{"formula": "N substituting for one Mo atom at a depth of 4.6 Å in Mo(100)", "case": "optimized geometry has N off its nominal site", "xc": "r²SCAN+rVV10 on rescaled rev-vdW-DF2 geometries", "remark": "the same calculation in rev-vdW-DF2 missed its lab check on pure metals", "substitutional incorporation energy (N source: gaseous NH3 minus 3/2 H2, Mo sink: crystalline Mo) [eV]": 2.72}
{"formula": "hydrolysis of the Si–Si bond in the SiGe cluster model SiH2(OH)-Si(SiH3)(GeH3)2 in aqueous solution", "case": "in neat water with 3 additional explicit waters, direct route without adduct formation", "xc": "ωB97M-V/SMD//B3LYP-D4", "remark": "this method missed its lab check", "contribution of the gas-phase electronic energy to Δ‡G at T = 25 °C [kJ/mol]": 54.6, "solvation contribution to the Gibbs free energy of activation (implicit solvent, 25 °C) [kJ/mol]": -25.0, "zero-point vibrational energy (ZPVE) contribution to the Gibbs energy of activation at 25 °C [kJ/mol]": 4.1, "thermal enthalpy component of the free energy barrier at 25 °C [kJ/mol]": -4.2, "−TΔS‡ at 25 °C [kJ/mol]": 53.6}
{"formula": "the gas-phase reaction RuCp2 + Si(NH2)4 → Ru(NH2)Cp + Si(NH2)3(cyclo[CHCHCHCHCH])", "case": "second reactant: a molecular model of an amino group; surface modeled: silicon nitride", "xc": "ωB97M-V//ωB97X-D3(BJ)", "remark": "not checked against measurements; another of the model's groups binds in the highest saddle, which may lie too low", "relative enthalpy ΔH of the singlet TS in step 1 of 2 at 298 K (separated reactants as zero) [kJ/mol]": 241.3}
{"formula": "otherwise clean GaN(11-20)", "case": "reaction H2(g) + C2H5* → H* + C2H6(g) (exchange with a surface group; the molecule's H atom bonds to the surface group's C atom, and the rest of the molecule stays on the surface) at a surface Ga atom, a neighbouring N bears H, 1.14 nm² cell", "xc": "RPBE//r²SCAN+rVV10", "remark": "not checked against measurements", "E_a (relative to the adsorbed state) [eV]": 1.58, "apparent barrier referenced to separated reactants [eV]": 1.63, "E_a,rev (from adsorbed products) [eV]": 1.88, "overall kinetic barrier for reaction and desorption (largest cumulative climb between any state and a later one) [eV]": 1.63}
{"formula": "MnP-type NiSi(010) / 4 atomic planes of bcc Ta(110) / MnP-type NiSi(010) junction", "case": "bottom-up layer order, 3:11:3 surface meshes in the common cell, largest strain 1.1%, in-plane misorientation of close-packed rows 7° between layers 1 and 2 and 7° between layers 2 and 3", "xc": "r²SCAN + Landauer transport", "remark": "this method missed its lab check on sharp joins of pure metals; an idealized interface; a lower structure may exist", "resistance–area product (RA) [fΩ m²]": 3.31, "average reflection probability R [%]": 65.1, "Landauer conductance per unit area [×10¹⁵ S/m²]": 0.1966}
{"formula": "pristine Ru(0001)", "case": "F atom (bonded to 3 Ru of the surface; one of 3 alike) of the adsorbed product of the step WF4* → WF3* + F* (earlier: WF6 dissociates at its bond to F, then the fragment gives F to the face), adsorbate coverage of 0.99 per nm²", "xc": "r²SCAN ΔSCF on r²SCAN+rVV10 geometries", "remark": "its lab check passed, but had no case like this; the product may have lower forms", "F 1s BE (vs. E_F, one-point calibration to experiment) [eV]": 683.15}
{"formula": "cassiterite (SnO2)", "case": "interstitial O (O_i), charge 0, C2 symmetry, local vibrational mode: the only one, mainly a stretch of O-O", "xc": "r²SCAN", "remark": "its lab check passed, but had no case like this", "harmonic ¹⁶O → ¹⁸O isotope shift for the defect O atom [cm^-1]": -25.5, "harmonic mode shift Δν upon ¹⁸O labeling of one ¹⁶O site 1.49 Å away from the defect O [cm^-1]": -25.5}
{"formula": "Cu(111)/W(110)/Cu(111) heterostructure (fcc/bcc/fcc, 7 atomic planes of W)", "case": "lowest layer named first, shared in-plane supercell holding 9:7:9 surface cells, peak strain 1.7%, angle between close-packed rows across the lower interface 7°, across the upper 7°, metal on the two sides in twinned orientations", "xc": "PBEsol + Landauer transport", "remark": "the same calculation in r2SCAN missed its lab check on sharp joins of pure metals; an idealized interface", "resistance–area product (RA) [fΩ m²]": 3.39, "average reflection probability R [%]": 79.1, "Landauer conductance per unit area [×10¹⁵ S/m²]": 0.2332}
{"formula": "monoclinic Ga2O3", "case": "C replacing O (CO), charge +1, spin 1/2, on the O site with 3 Ga at a mean 1.87 Å, about Cs symmetry, nucleus: Ga with 5 O at 1.90 to 2.07 Å, 2.99 Å from the atom with the most spin", "xc": "PBEsol on HSE06 geometries", "remark": "this charge is never the stable one; the isotropic part lacks core polarization", "A_iso(⁶⁹Ga) [MHz]": 43.8, "⁶⁹Ga anisotropic hyperfine parameter b (A∥ = a + 2b) [MHz]": 2.33}
{"formula": "amorphous Al2O3 on amorphous InGaZn4O7", "case": "Al atom (bonded to 3 O at 1.72 to 1.77 Å and 1 F at 1.84 Å; bonded to the added F; 0.4 Å into the amorphous InGaZn4O7 from the interface) at an O vacancy with added 2 F (charge 0; 0.9 Å into the amorphous Al2O3 from the interface) in a stack", "xc": "PBEsol ΔSCF on HSE06 geometries", "remark": "atoms' shifts narrowly missed their lab check; one small model of the interface; the frozen core made Al's shifts 12% off in test molecules; includes this model's interface dipole", "Al 2p core-level shift with respect to the mean binding energy in the interior of a-Al2O3 without the defect [eV]": 0.53, "ΔE_init(Al 2p) relative to the mean binding energy inside defect-free a-Al2O3 [eV]": 0.71, "screening contribution to the Al 2p binding-energy shift with respect to the average inside the a-Al2O3 without the defect [eV]": -0.18}
{"formula": "reaction of Ga(C2H5)3 with HI to form Ga(C2H5)2I and C2H6 in the gas phase", "xc": "ωB97M-V//ωB97X-D3(BJ)", "298 K reaction enthalpy [kJ/mol]": -168.0, "Δ_rG(100 °C, 1 bar) [kJ/mol]": -168.2, "Δ_rG(200 °C, 1 bar) [kJ/mol]": -168.5, "Δ_rG(300 °C, 1 bar) [kJ/mol]": -168.6, "Δ_rG(400 °C, 1 bar) [kJ/mol]": -168.6}
{"formula": "4H-SiC", "sg": "P63mc", "case": "interstitial Ta, 4H polytype, charge 0, spin 1/2, about C3v symmetry, nucleus: Si with 4 C at 1.78 to 2.01 Å and 1 Ta at 2.25 Å, 2.25 Å from the atom with the most spin, mean of 3 alike", "xc": "HSE06", "atomic spin population (Voronoi partitioning) [electrons]": 0.022, "s contribution to the site's PAW-sphere spin magnetisation [electrons]": -0.001, "integrated p spin density inside the atomic PAW sphere [electrons]": 0.004, "d contribution to the site's PAW-sphere spin magnetisation [electrons]": 0.005}
{"formula": "a-Si:H supercell of composition H12Si108 (hydrogen atomic fraction 10%)", "case": "one HF molecule, at rest in the deepest energy well of a single cell, centered 2.89 Å from the closest atom of the undisturbed matrix, with a closest contact of 2.28 Å between H and Si", "xc": "r²SCAN+rVV10", "remark": "a learned potential made the glass; for the intact gas, which may also react with the glass", "highest harmonic frequency from the guest-only partial Hessian [cm^-1]": 3270, "rigid-host harmonic frequency ω of guest mode 2 (in descending order of frequency) [cm^-1]": 460, "ω_harm of the guest (3rd highest mode, fixed host) [cm^-1]": 390, "4th highest harmonic normal-mode frequency of the gas species with the glass network fixed [cm^-1]": 210, "5th highest harmonic normal-mode frequency of the gas species with the glass network fixed [cm^-1]": 120, "6th highest harmonic normal-mode frequency of the gas species with the glass network fixed [cm^-1]": 80}
{"formula": "monoclinic ZrO2", "sg": "P21/c", "case": "Pt on Zr's site", "xc": "r²SCAN with HSE06 band edges", "remark": "spin-orbit coupling matters here, and is left out; less sure for a partly filled d or f shell; an unsure finite-size correction; the host's gap may be too narrow", "ε(-2/-4) − E_v [eV]": 4.45, "E_c − ε(-2/-4) [eV]": 0.76}
{"formula": "elementary step NH3* → NH2* + H* on NH-covered Rh(111) with 7.9 preadsorbed NH per nm²", "case": "simulation cell of 1.01 nm² in the surface plane", "xc": "harmonic transition-state theory on r²SCAN+rVV10//rev-vdW-DF2", "remark": "the same calculation in rev-vdW-DF2 missed its lab check on clean surfaces' barriers; the layer rearranges into a higher form than its reference, and a lower one may exist; the slab's lower magnetic state isn't used", "base-10 logarithm of the forward reaction rate constant in s⁻¹ at 200 °C": 0.9, "base-10 logarithm of the forward reaction rate constant in s⁻¹ at 300 °C": 2.6, "base-10 logarithm of the forward reaction rate constant in s⁻¹ at 400 °C": 3.9, "log10 of the reverse rate constant in s⁻¹ at 300 °C, per site at unit coverages": 9.4, "common logarithm of the reaction probability per surface collision from the gas phase at 300 °C, layer blocking not included": -8.5}
{"formula": "CoSi2", "case": "(132) slab, structure: fluorite (C1), reconstruction: none, vicinal to: (111), terrace termination: full Si-Co-Si layer, edge termination: second lowest in PBEsol energy at mid-range μ, least coordinated atom: Si (CN 5), composition: stoichiometric", "xc": "r²SCAN+rVV10 on rescaled PBEsol geometries", "remark": "not checked against measurements", "WF [eV]": 5.0}
{"formula": "amorphous In-Zn-O with In:Zn = 1:3", "case": "In atom (bonded to 5 O; 3.13 Å from the defect) at interstitial H (charge +1; as a hydroxyl; nearest metals Zn at 2.4 Å, Zn at 2.5 Å, Zn at 2.6 Å, In at 2.7 Å and Zn at 2.8 Å)", "xc": "r²SCAN", "remark": "not checked against measurements; a learned potential made the glass; includes a lasting rearrangement of the glass; without the cell's charged background, about 0.2 eV higher per unit of positive charge; with the core hole its sign may differ", "In 1s BE shift (initial state only) vs. mean In BE of the defect-free film [eV]": 0.21, "initial-state ΔBE(In 1s) vs. the same atom without the defect [eV]": -0.01}
{"formula": "amorphous HfO2 film surface carrying 6.7 fluorine atoms per nm²", "case": "reaction Hf* + 4 F* + 4 SiBr4(g) → Hf vacancy + HfBr4(g) + 4 SiFBr3(g) at a top Hf atom (originally bonded to 5 F and 1 O), lateral cell area of 1.19 nm²", "xc": "HSE06-D3(BJ)//r²SCAN+rVV10", "remark": "r2SCAN+rVV10 missed its lab check on which materials etch; one patch of a glass that a learned potential made; the surface is metastable, as it has a lower form", "overall reaction energy per atom removed [eV]": 2.77}
{"formula": "gaseous Ru(N2)⁻", "case": "doublet, anion of: (dinitrogen)ruthenium", "xc": "ωB97X-D3(BJ)", "harmonic wave number ν̃ of vibration 1 of 4 in order of increasing energy [cm^-1]": 349, "harmonic wave number ν̃ of vibration 2 of 4 in order of increasing energy [cm^-1]": 351, "harmonic wave number ν̃ of vibration 3 of 4 in order of increasing energy [cm^-1]": 514, "harmonic wave number ν̃ of vibration 4 of 4 in order of increasing energy [cm^-1]": 2135}
{"formula": "TiN(100) (clean surface)", "case": "surface Ti atom (bonded to 5 N, and to N of the adsorbate; 0.1 Å below the adsorbate-free surface's top heavy atom) beside intact adsorbed NEt3, adsorbate coverage of 0.86 per nm²", "xc": "r²SCAN ΔSCF on r²SCAN+rVV10 geometries", "remark": "its lab check passed, but had no case like this; its calibration, in a metal, may not carry over", "Ti 2p3/2 BE (vs. E_F, one-point calibration to experiment) [eV]": 454.91}
{"formula": "[Ti(C2H5O2)(OH)3] in aqueous solution", "case": "trigonal bipyramidal, singlet, ligand bound by 1 alcohol O and 1 alcohol OH, protonated at coordinated alcohol O; ligand, in any protonation state: ethylene glycol", "xc": "B3LYP-D4/C-PCM with 12 explicit outer waters", "mean bond length from Ti to the ligand's alcohol O [Å]": 1.879, "mean bond length from Ti to the ligand's alcohol OH [Å]": 2.318, "mean Ti–OH bond distance [angstrom]": 1.834, "number of solute–outer water hydrogen bonds with the solute as donor": 4, "no. of H-bonds accepted from outer H₂O": 4}
{"formula": "gas-phase reaction MoF5(hmds) → MoF5 + hmds", "case": "hmds: bis(trimethylsilyl)amido", "xc": "ωB97M-V//PBE0-D3(BJ)", "remark": "not checked against measurements; unsure, as CCSD(T) disagrees", "bond dissociation enthalpy, ΔH_298 [kJ/mol]": 226.1, "Gibbs free energy of reaction at 298 K and 1 bar [kJ/mol]": 154, "Gibbs free energy of reaction at 500 K and 1 bar [kJ/mol]": 106, "Gibbs free energy of reaction at 700 K and 1 bar [kJ/mol]": 59}
{"formula": "a Si dangling bond (backed by two Si and one O) near the interface of SiO2 on Si0.75Ge0.25(001) strained to Si", "case": "0.7 Å into the Si0.75Ge0.25 from interface 2, total charge 0, reaction: Si• + H2O → Si-OH + H", "xc": "r²SCAN", "remark": "one path at one site in one model; the released atom ends up bonded, not free; not checked against measurements", "ΔE‡ (forward) [eV]": 0.08, "reverse activation energy [eV]": 1.18, "reaction energy (negative = exothermic) [eV]": -1.10}
{"formula": "zinc blende GaSb", "case": "Cr replacing Ga (CrGa)", "xc": "r²SCAN+rVV10", "N_unpaired (q = 0)": 3, "N_unpaired (q = -1)": 4, "m_loc(Cr), q = 0, PAW-sphere projection [μ_B]": 3.21, "m_loc(Cr), q = -1, PAW-sphere projection [μ_B]": 3.37}